DFT results

Calculations on monoclinic ordered Si$_{0.5}$Ge$_{0.5}$C (Cm) with GFN1-xTB (tight binding) yield a harmonic mean of the directional hole effective masses of 0.863 mₑ.

Calculations on a sheet of Ga2SeS (Imm2) (1 layer) with rev-vdW-DF2 yield a harmonic mean of the directional hole effective masses of 3.043 mₑ.

Calculations on V2OF4 (C2/c) with r2SCAN+rVV10 (remark: doubtful) yield a harmonic mean of the directional hole effective masses of 7.724 mₑ.

With DFT-r2SCAN, we obtain for monoclinic La$_{4}$H$_{3}$F$_{9}$ (Cm) (remark: doubtful) a harmonic mean of the directional hole effective masses of 4.647 mₑ.

With r2SCAN+rVV10, we obtain for orthorhombic InGaSe$_{3}$ (Cmc2$_{1}$) a harmonic mean of the directional hole effective masses of 0.621 mₑ.

Calculations on Sb2OS2 (Cmc21) with rSCAN yield a harmonic mean of the directional hole effective masses of 0.449 mₑ.

With rVV10, we obtain for monoclinic vanadium pentoxide (V$_{2}$O$_{5}$) (P2$_{1}$/c) (remark: doubtful) a harmonic mean of the directional hole effective masses of 4.886 mₑ.

Calculations on monoclinic Ca$_{5}$MgTeS$_{5}$ (Cm) with DFT-PBEsol yield a harmonic mean of the directional hole effective masses of 0.483 mₑ and a formation energy referenced to the C2/m phases of Ca$_{5}$MgS$_{6}$ and Ca$_{5}$MgTe$_{6}$ of 36.16 meV per atom.

Calculations on MgZn2P2 (P-3m1) with TASK yield a harmonic mean of the directional hole effective masses of 0.357 mₑ.

Calculations on rhombohedral Zn$_{5}$S$_{2}$SeTe$_{2}$ (R3m) with DFT-PBEsol yield a harmonic mean of the directional hole effective masses of 0.228 mₑ, a G$_{H}$ of 27.57 GPa, a polycrystalline Young's modulus (Hill) of 71.88 GPa, a c$_{11}$ of 99.45 GPa and a c$_{12}$ of 43.98 GPa.

With DFT-r2SCAN, we obtain for monoclinic Zr$_{4}$Pt$_{4}$SnGeSi$_{2}$ (Pm) a harmonic mean of the directional hole effective masses of 0.439 mₑ, a G$_{H}$ of 68.73 GPa, a polycrystalline Young's modulus (Hill) of 180.0 GPa, a formation energy referenced to the R3m phases of Zr$_{2}$Pt$_{2}$GeSi and Zr$_{2}$Pt$_{2}$SnSi of 5.526 meV per atom, a Voigt-Reuss-Hill Poisson ratio ν$_{VRH}$ of 0.310 and a longitudinal sound speed in the polycrystalline material of 5.060 km/s.

With optPBE-vdW, we obtain for monoclinic Mg$_{4}$ZnCdO$_{6}$ (Pm) (remark: doubtful) a harmonic mean of the directional hole effective masses of 1.330 mₑ.

With mBJ, we obtain for orthorhombic LiGaSeS (I2$_{1}$2$_{1}$2$_{1}$) a harmonic mean of the directional hole effective masses of 0.756 mₑ and a median of the energy distribution of optical transitions of 7.165 eV.

Calculations on tetragonal ordered Cd$_{0.8}$Hg$_{0.2}$Se (I$\bar{4}$m2) with r2SCAN+D3(BJ) yield a harmonic mean of the directional hole effective masses of 0.174 mₑ.

With DFT-PBEsol, we obtain for monoclinic InGaV$_{2}$O$_{8}$ (P2) a harmonic mean of the directional hole effective masses of 1.106 mₑ and a formation energy referenced to the P2/c phases of InVO$_{4}$ and GaVO$_{4}$ of 13.70 meV per atom.

Calculations on monoclinic MgBeSi$_{2}$As$_{2}$P$_{2}$ (C2) with optB86b-vdW yield a harmonic mean of the directional hole effective masses of 0.311 mₑ.

Calculations on triclinic Hg$_{6}$TeS$_{5}$ (P1) with DFT-r2SCAN yield a harmonic mean of the directional hole effective masses of 0.837 mₑ.

With DFT (LDA), we obtain for orthorhombic B$_{4}$PN$_{3}$ (Imm2) a harmonic mean of the directional hole effective masses of 0.710 mₑ.

Calculations on monoclinic ZrSnPtSe$_{5}$S (Cm) with r2SCAN+rVV10 yield a harmonic mean of the directional hole effective masses of 0.463 mₑ and a formation energy referenced to the Cm phases of ZrSnPtS$_{6}$ and ZrSnPtSe$_{6}$ of 2.718 meV per atom.

With mBEEF, we obtain for monoclinic MgIn$_{2}$S$_{2}$Te$_{2}$ (C2) (remark: doubtful) a harmonic mean of the directional hole effective masses of 0.445 mₑ.

With DFT-PBEsol, we obtain for tetragonal magnesium cyanamide (MgCN$_{2}$) (I$\bar{4}$2d) (remark: doubtful) a harmonic mean of the directional hole effective masses of 3.819 mₑ.

Calculations on Sr2SiO4 (I4/mmm) with N12 (remark: doubtful) yield a harmonic mean of the directional hole effective masses of 1.220 mₑ.

With TASK, we obtain for tetragonal CaGa$_{2}$SiN$_{4}$ (I$\bar{4}$2m) a harmonic mean of the directional hole effective masses of 1.037 mₑ.

With r2SCAN+rVV10, we obtain for Lu8O8H3F5 (R3m) a harmonic mean of the directional hole effective masses of 1.699 mₑ and a formation energy referenced to the R$\bar{3}$m phases of LuOF and LuOH of 11.27 meV per atom.